La₃Pt₄Ga₇ (#12); DFT (r2SCAN); bulk elastic modulus: 102 GPa
SrCa₂Pt₉ (#166); DFT (r2SCAN); density of states at the Fermi level with spin-orbit coupling: 0.52 per eV per atom
Na₃Fe₂SbO₆ (#12); r2SCAN+U; bulk elastic modulus: 107 GPa
LiPbRu2O8 (C2/m); DFT (r2SCAN); O 2p electron count per atom (filled states): 4.7; DOS-weighted average of E − EF over occupied O 2p states: -4.21 eV
Mn2Ni3As (R-3m); DFT (r2SCAN); hyperbolic window width: 0.00 eV; absorptive part ε2 of the interband dielectric function averaged from 800 to 2500 nm: 30
LaIr₂O₆ (#162); r2SCAN shifted to the HSE06 gap; RI at 589 nm (polarization ⊥ c): 0.76; refractive index along the c axis at 589 nm: 2.03
V₃Mn₄Fe (#123); DFT (r2SCAN); V 3d PDOS at EF (states/eV/V atom): 0.53; Mn 3d PDOS at EF (states/eV/Mn atom): 0.41; Fe 3d PDOS at EF (states/eV/Fe atom): 1.11
Au₅InTe (#123); hybrid DFT (HSE06); calculated band gap with SOC: 0.00 eV
YMgZnGa (#216); DFT (r2SCAN); volume-normalised absorption cross-section of a small spherical particle in water over 400–700 nm: 11 μm²/μm³; volume-normalised absorption cross-section of a small spherical particle in water over 700–1350 nm: 6.2 μm²/μm³
Mn3Al (Pmmm); DFT (r2SCAN); CIELAB lightness L*: 79; CIELAB a* (+ red, − green): 1; CIE b*: 2; colour coordinate C* (CIELAB): 2
Hf₂FeZn (#123); DFT (r2SCAN); NN Hf–Fe separation: 2.80 Å; NN Hf–Zn separation: 2.80 Å
CsAuSe₃ (#15); r2SCAN+rVV10; hole mass along an axis tilted 16° from [101]: 0.53 m_0; m*h,b: 0.83 m_0; hole mass along an axis tilted 7° from [10−1]: 1.1 m_0
AgVP₂S₆ (#13); DFT (r2SCAN); average vanadium spin moment with its induced spin polarisation included: 1.79 μ_B
LiPbBiBr₆ (#163); r2SCAN+rVV10; size of the Br NMR quadrupolar coupling CQ: 166 MHz; highest NQR transition frequency for Br: 90.4 MHz
MgAg₄Zn₄ (#139); DFT (r2SCAN); Ag 4d electron count per atom (filled states): 9.9; DOS-weighted average of E − EF over occupied Ag 4d states: -5.36 eV; Zn 3d electron count per atom (filled states): 10; DOS-weighted average of E − EF over occupied Zn 3d states: -7.77 eV
BaNiCr2O8 (R-3); r2SCAN+U; ratio of bulk to shear moduli (K/G): 1.58; speed of longitudinal sound waves: 4.78 km s⁻¹; vt: 2.80 km s⁻¹; mean sound velocity vm: 3.11 km s⁻¹; Debye temperature TD: 391 K; minimum lattice thermal conductivity κ_min: 1.0 W/m-K
Ca2La4Sb3N2 (I4/mmm); r2SCAN+rVV10; density of states at the Fermi level with spin-orbit coupling: 0.28 per eV per atom
Sc6Se2S (P21/c); DFT (r2SCAN); ρλ along the worst axis: 37.8 ×10⁻¹⁶ Ω m²
C₁₄H₁₀N₆O₄Zn (#9); hybrid DFT (HSE06); calculated band-gap energy: 4.43 eV
La₃Ta₂N₅S₂ (#139); r2SCAN with spin–orbit coupling; magnitude of the valence-band spin splitting: 0.00 meV; valence-band spin-splitting coefficient α: 0.00 eV Å; conduction-band spin splitting: 0.00 meV; conduction band spin splitting parameter αc: 0.00 eV Å
PbFeO₃ (#148); r2SCAN+U; density of states at the Fermi level with spin-orbit coupling: 0.15 per eV per atom
YPd₃Al₂ (#191); DFT (r2SCAN); formation enthalpy: -0.90 eV per atom
RbTl₂InBr₄ (#10); r2SCAN+rVV10; volume: 36.8 Å3/atom
LaEuPd₄Si₄ (#123); DFT (r2SCAN); lanthanum electric field gradient (Vzz): 0.51 ×10²¹ V/m²; ηQ(La): 0.00; size of the La NMR quadrupolar coupling CQ: 2.54 MHz; highest NQR transition frequency for La: 0.544 MHz; europium electric field gradient (Vzz): -1.81 ×10²¹ V/m²; ηQ(Eu): 0.00